Computed values

With r²SCAN+rVV10, we obtain for Cl$_{6}$NpTl$_{2}$ (space group P2$_{1}$/c, No. 14) a VB effective density of states at 300 K of 1.2e+21 cm^-3, a splitting between the top valence band and the next same-spin band of 0.00 eV and an energy separation between the spin-up and spin-down valence-band maxima of 0.70 eV.

Calculations on Au$_{4}$Ba$_{2}$Ge$_{3}$In (space group P$\bar{4}$m2, No. 115) with r2SCAN meta-GGA (remark: metallic, and in good metals electrons carry most of the heat) yield a K/μ of 2.58, a v$_{l}$ of 3.32 km s⁻¹, a shear sound velocity of 1.68 km s⁻¹, a Debye velocity of 1.88 km s⁻¹, a T$_{Debye}$ of 196 K and a theoretical minimum κ$_{L}$ of 0.45 W/m-K.

With r²SCAN+rVV10, we obtain for Ag$_{2}$RbTe$_{6}$Y$_{3}$ (space group C2/m, No. 12) an occupied Te 5s band centre relative to the VBM of -10.63 eV, an electron occupation of the 5p subshell per tellurium atom of 4.7 and an occupied Te 5p band centre relative to the VBM of -2.01 eV.

Calculations on Al$_{2}$InSb$_{3}$ (space group Cc, No. 9) with r²SCAN+rVV10 yield an electron effective mass at 9° from the normal to the bc plane of 0.18 m0, a m$_{e}$*[010] of 0.21 m0 and an electron mass 9° off the c-axis of 0.28 m0.

With r2SCAN meta-GGA, we obtain for Cl$_{6}$CuLi$_{3}$ (space group Cmc2$_{1}$, No. 36) a zz component of the Cu electric-field-gradient tensor in its principal axis system of -13.1 ×10²¹ V/m², a η$_{Q}$(Cu) of 0.10, an abs(C$_{Q}$) for Cu of 69.7 MHz and a highest zero-field quadrupole resonance frequency of the Cu nuclei of 34.9 MHz.

Calculations on C$_{8}$H$_{20}$AlN$_{3}$ (space group P$\bar{1}$, No. 2) with r²SCAN+rVV10 yield a V/N of 8.0 Å^3/atom.

Calculations on hanawaltite (Cl$_{2}$Hg$_{7}$O$_{3}$) with r²SCAN shifted to the HSE06 gap yield a refractive index extrapolated to infinite wavelength of 2.46, a clamped-ion dielectric permittivity ε(∞) of 6.04, a real refractive index (589 nm) of 2.74, a static electronic birefringence of 0.425, a double refraction for 589 nm light of 0.627 and a direct absorption edge (α = 1 μm⁻¹) of 2.13 eV.

Calculations on NaNpMo2O8 (space group I-4) with r2SCAN meta-GGA yield an energy above the hull (EAH) of 0.0 meV/atom, a cohesive energy of 5.84 eV atom⁻¹, a ρ$_{calc}$ of 6.03 g cm⁻³ and an E$_{form}$ (SOC) of -2.538 eV atom⁻¹.

Calculations on K2GaTiCl6 (space group P-1) with r²SCAN+U+rVV10 shifted to the HSE06 gap yield a principal refractive index at 589 nm (14° from b) of 1.91, a RI at 589 nm (almost normal to the bc plane) of 1.94 and an index of refraction at 589 nm for light polarized 39° from the c-axis of 1.95.

With r2SCAN meta-GGA, we obtain for Ge$_{4}$La$_{3}$ (space group Immm, No. 71) a bulk resistivity times mean free path along the axis where the product is largest of 45.2 ×10⁻¹⁶ Ω m².

Calculations on BaCaLaBiO6 (space group P42/nnm) with r2SCAN meta-GGA yield a V/N of 15.4 Å^3/atom.

With r2SCAN meta-GGA, we obtain for Y2AsP (space group R-3m) a σ$_{abs}$/V for a small spherical nanoparticle in water at λ = 400–700 nm of 12 μm²/μm³ and a σ$_{abs}$/V for a small spherical nanoparticle in water at λ = 700–1350 nm of 4.0 μm²/μm³.

With r2SCAN meta-GGA, we obtain for In$_{8}$Mg$_{3}$Sr$_{3}$ (space group Immm, No. 71) a 4d-projected local density of states at the Fermi level per eV per strontium atom of 0.35, a 5s-projected local density of states at the Fermi level per eV per indium atom of 0.058 and a 5p-projected local density of states at the Fermi level per eV per indium atom of 0.29.

Calculations on B$_{2}$Fe$_{2}$K$_{2}$O$_{7}$ (space group P321, No. 150) with r²SCAN+U yield a VB effective density of states at 300 K of 6.6e+20 cm^-3, a splitting between the top valence band and the next same-spin band of 0.00 eV and an energy separation between the spin-up and spin-down valence-band maxima of 0.03 eV.

With r²SCAN+rVV10, we obtain for GePtS$_{2}$Se (space group C2/m, No. 12) a V/N of 22.6 Å^3/atom.

Calculations on Ag$_{2}$AsNi$_{2}$O$_{6}$ (space group C2/m, No. 12) with r²SCAN+U yield an electron occupation of the 4p subshell per arsenic atom of 1.1, a DOS-weighted average of E − E$_{F}$ over occupied As 4p states of -6.17 eV, an electron occupation of the 2p subshell per oxygen atom of 5.0 and a DOS-weighted average of E − E$_{F}$ over occupied O 2p states of -3.73 eV.

Calculations on Sc4As3Te (space group Cmmm) with r2SCAN meta-GGA yield a lightness in the CIE L*a*b* color space of 67, a colour parameter a* of 0.00, a CIELAB b* of -2 and a C* (CIELAB color) of 2.

With HSE06 hybrid DFT, we obtain for F$_{5}$LiTc (space group C2/c, No. 15) a computed E$_{g}$^dir of 3.67 eV.

With r²SCAN+rVV10, we obtain for C6H7N3OS (space group P-1) an elastic modulus c$_{44}$ of 15.2 GPa, an elastic modulus c$_{55}$ of 4.4 GPa, an elastic modulus c$_{66}$ of 9.8 GPa, an elastic modulus c$_{14}$ of -4.6 GPa, an elastic modulus c$_{15}$ of 2.0 GPa and an elastic modulus c$_{16}$ of -0.3 GPa.

With r2SCAN meta-GGA, we obtain for Ga$_{2}$PtZn$_{8}$ (space group C2/m, No. 12) an electron occupation of the 4p subshell per gallium atom of 3.2 and a DOS-weighted average of E − E$_{F}$ over occupied Ga 4p states of -3.76 eV.

With r²SCAN + spin-orbit coupling, we obtain for BiK$_{2}$NaO$_{4}$ (space group I$\bar{4}$, No. 82) a hole-band spin splitting of 0.00 meV and a spin-orbit-induced spin splitting in the conduction band of 0.00 meV.

Calculations on C8H22I6N2Pb (space group P21/c) with r²SCAN+rVV10 yield an electron occupation of the 6p subshell per lead atom of 1.6, an occupied Pb 6p band centre relative to the VBM of -3.16 eV, an electron occupation of the 2p subshell per carbon atom of 3.0, an occupied C 2p band centre relative to the VBM of -5.27 eV, an electron occupation of the 5p subshell per iodine atom of 5.3 and an occupied I 5p band centre relative to the VBM of -1.33 eV.

With r2SCAN meta-GGA, we obtain for La3ScGa2 (space group Ibam) a formation energy per atom of -0.47 eV atom⁻¹.

With r²SCAN+U, we obtain for Br$_{6}$CdKPu (space group P$\bar{3}$1c, No. 163) a Bader partial charge averaged over K sites of 0.87 e, a Bader partial charge averaged over Cd sites of 1.11 e, a Bader partial charge averaged over Pu sites of 1.97 e and a Bader partial charge averaged over Br sites of -0.66 e.